With r²SCAN, we obtain for NbPd6Au5 (Cmmm, #65) a ΔHf of -0.24 eV/atom.
With r2SCAN+D4, we obtain for vanadium pentoxide (V2O5) (Pnma, #62) a G of 34 GPa and an E of 83 GPa.